Computed values

We ran SCAN+rVV10 on a (100) film of Ca3Mg2Al7 (about 14 Å thick (on the ordered crystal's own axes), with Cd for the outermost Al) (remark: doubtful: a label or description may not fit the structure that was computed) and found that its workfunction is 3.5 eV.
When the (100) surface of Sr6MgAg in I4/mmm (11.4 Å film) is calculated with BLYP, the workfunction is 1.0 eV.
We ran rev-vdW-DF2 on a (110) film of Ti5In4 (about 7 Å thick) and found that its workfunction is 4.5 eV.
When TiFeSi(010) in Pnma (slab thickness = 9.7 Å) is calculated with PBEsol, the workfunction is 4.7 eV.
We ran HSE06 on a thin film exposing the (10-10) face of TiV2 (ca. 13 Å thick, outermost vanadium exchanged for tantalum) and found that its workfunction is 4.0 eV.
When BaCu2Si(010) in Pmmn (slab thickness = 13.1 Å) is calculated with PBEsol, the workfunction is 3.3 eV.
When CaPd2InGa(100) in P4/nmm (slab thickness = 4.3 Å) is calculated with HSE06 (remark: doubtful), the workfunction is 3.8 eV.
When the (100) surface of Ta2Nb4CN5 in C2/m (5.6 Å film) is calculated with MS-B86bl, the workfunction is 3.2 eV.
We ran HSE06 on Ca3In3Sn2(010) in Cmcm (slab thickness = 11.6 Å) and found that its workfunction is 3.1 eV.
When a sheet of NbPtSe2Te2 is calculated with rSCAN (remark: doubtful), the workfunction is 4.6 eV.
When SrAu6Si(11-20) in R-3m (slab thickness = 10.1 Å) is calculated with HSE06, the workfunction is 4.5 eV.
We ran PBEsol+SOC on MnNi3(100) in I4/mmm (slab thickness = 3.5 Å) (remark: not the ground state) and found that its workfunction is 4.6 eV.
When a thin film exposing the (001) face of LaRhAl2 (approximately 11 Å thick, indexed in the ordered unit cell, with Sn on the outermost Al sites) is calculated with r2SCAN, the workfunction is 4.2 eV.
When Mo2CSi(11-20) in P-6m2 (slab thickness = 7.4 Å) is calculated with r2SCAN, the workfunction is 4.2 eV.
When a thin film exposing the (110) face of Ba3Ag5 (roughly 9 angstroms thick) is calculated with AM05, the workfunction is 1.5 eV.
We ran r2SCAN on MgScRhPt(110) in F-43m (slab thickness = 4.5 Å) (remark: doubtful) and found that its workfunction is 4.0 eV.
We ran HSE06 on Zr3Sn(001) in Cmcm (slab thickness = 5.1 Å) and found that its workfunction is 4.0 eV.
When Sc4RuAg3(110) in P4/mmm (slab thickness = 11.5 Å) is calculated with PBEsol, the workfunction is 3.7 eV.
We ran mTASK on ThIrBi(110) in F-43m (slab thickness = 7.2 Å) and found that its workfunction is 2.9 eV.
We ran PBEsol on Hf2RuPdBi2(010) in I-42d (slab thickness = 9.0 Å) and found that its workfunction is 4.0 eV.
We ran optB88-vdW on a (100) film of NiAl2 (about 8 Å thick ({100} on the underlying tetragonal axes), with Ga for the outermost Al) and found that its workfunction is 4.6 eV.
We ran HSE06 on MgSc3Pd2(110) in P4/mmm (slab thickness = 11.9 Å) and found that its workfunction is 3.6 eV.
When YFe2Ge2(100) in I4/mmm (slab thickness = 3.9 Å) is calculated with optB88-vdW, the workfunction is 4.2 eV.
We ran r2SCAN on V3Mn2Al2(10-11) in R-3m (slab thickness = 10.6 Å) (remark: doubtful) and found that its workfunction is 4.5 eV.